Computed values

- Fd-3m LiGa(111) on I4/mmm OsAl2(001): r2SCAN+rVV10 (remark: this method failed a lab check: work of separation) work of separation 1.82 J/m²
- Mo(110)–C(111) (diamond structure) interface: r2SCAN+rVV10 (remark: this method failed its lab check) work of separation 2.88 J/m², work of adhesion (at most twice the metal's surface energy) 2.88 J/m², contact angle 98 degrees
- ZrW2(100) on top of CrB4(101): r2SCAN+rVV10 work of separation 5.18 J/m², shortest distance across 2.24 Å, contact potential -1.75 eV
- largely disordered Ba3Ta on amorphous Al2O3: r2SCAN with HSE06 band edges (remark: a learned potential made the glass; doubtful) hole barrier 5.213 eV
- PtIn2(110) on top of AlO2H(100): r2SCAN+rVV10 shortest distance across 2.62 Å, interface dipole 0.49 eV
- Os(0001)–Nb2O5(111) (B-type pentoxide type) interface: r2SCAN+rVV10 with HSE06 band edges electron barrier 0.54 eV
- P-3m1 CaCd2As2(0001) on P63/mmc WS2(0001): r2SCAN+rVV10 with HSE06 band edges valence offset (film less substrate) 1.04 eV, conduction offset (film less substrate) 0.44 eV
- Sr2SnS4(100)/hexagonal CdSe(10-10): r2SCAN+rVV10 with HSE06 band edges valence offset (film less substrate) -0.39 eV, conduction offset (film less substrate) 1.74 eV
- Ni(111)–TiSi2(001) (C54 structure) interface: r2SCAN+rVV10 (remark: this method failed its lab check) work of separation 4.62 J/m², work of adhesion (at most twice the metal's surface energy) 4.62 J/m², contact angle 30 degrees
- S in place of Si at the interface of PtSi(110) on Si(111), 1.3×10¹⁴ per cm²: HSE06 (remark: another sort of site lies lower; an idealized interface; the same calculation in r2SCAN failed its lab check) energy relative to the main interface site (in place of Si, in the interior of Si) 2.22 eV, energy relative to the main interface site (in place of Si, in the third atomic layer of Si) 1.97 eV, energy relative to the main interface site (as an interstitial, in the interface) -0.44 eV, energy relative to the main interface site (in place of Si, in the first atomic layer of PtSi) 0.00 eV, energy relative to the main interface site (in place of Si, in the interior of PtSi) 2.70 eV
- Re3Ru/amorphous Al2O3 gate stack: r2SCAN with HSE06 band edges (remark: a learned potential made the glass; doubtful) hole barrier 4.101 eV
- GeSn (Sn content 9.375%)/MgS grown on GaAs(110): HSE06+SOC hole barrier from the first layer into the second 3.511 eV, computed first layer's gap 0.366 eV, computed second layer's gap 4.532 eV
- AlAs(110) on top of AlInAs2(100) [zincblende (110)], coincidence cell 3: r2SCAN+rVV10 work of separation 1.06 J/m², shortest distance across 2.45 Å, interface dipole -0.01 eV
- MoP(10-11) on top of ScF3(110): r2SCAN+rVV10 (remark: this method failed a lab check: work of separation) work of separation 0.72 J/m²
- InN(11-20)/AlGaAs2(100) [zincblende (110)]: r2SCAN+rVV10 with HSE06 band edges valence offset (film less substrate) -1.15 eV, conduction offset (film less substrate) -2.21 eV
- V3Si(100) on top of Pb(100): r2SCAN+rVV10 work of separation 2.16 J/m², shortest distance across 2.83 Å, contact potential 0.41 eV
- Ta(110) on top of CdZnTe2(100) [zincblende (110)]: r2SCAN+rVV10 (remark: this method failed a lab check: work of separation) work of separation 2.04 J/m²
- SrAg5(10-10) on top of CuRhO2(01-12): r2SCAN+rVV10 (remark: this method failed a lab check: work of separation) work of separation 2.16 J/m²
- NiZn/AlN(10-10) stack: r2SCAN with HSE06 band edges (remark: this method failed its lab check) electron barrier 2.90 eV, hole barrier 2.70 eV
- Ir3Nb/amorphous Al2O3 gate stack: r²SCAN (remark: a learned potential made the glass; this method failed a lab check: effective work function on HfO₂) effective work function 4.437 eV
- cubic La2O3(110) on top of Pd(110): r2SCAN+rVV10 (remark: this method missed its lab check) static permittivity of the film along the normal 16.7
- FePd(100) on top of BAs(110): r2SCAN+rVV10 shortest distance across 1.98 Å, interface dipole -0.71 eV
- Al0.1875Ga0.8125As/Ge on GaAs(110): HSE06+SOC (remark: this method failed a lab check: barrier for electrons) electron barrier from the first layer into the second -0.101 eV
- ZnAl2Se4(001) on top of Er2O2Se(01-11): r2SCAN+rVV10 work of separation 0.85 J/m², shortest distance across 1.74 Å, interface dipole 0.97 eV